{"compound": "rhombohedral KAg2PCl6", "space_group": "R3, No. 146", "method": "rev-vdW-DF2", "volume [Å³/atom]": 30.1}